Simulation summary

one F atom replacing one O atom in amorphous In-Ga oxide (In:Ga atomic ratio 1:2), at an O site originally bonded to Ga at 1.83 Å, In at 2.06 Å, In at 2.15 Å, Fermi level at the conduction band minimum, against ½F2 and ½O2; HISS (remark: a learned potential made the glass; not checked against measurements; one site in one model); energy of formation for charge state +1 0.48 eV; energy of formation for charge state -1 -0.27 eV
adsorbed AlClI3 on Al-terminated Al3Ta(110); r2SCAN+rVV10//rev-vdW-DF2 (remark: the same calculation in rev-vdW-DF2 missed its lab check; a bond is so stretched that an adsorbate may be little more than its pieces); formation energy w.r.t. Al(s) + HCl(g) + HI(g) + H2(g) -6.58 eV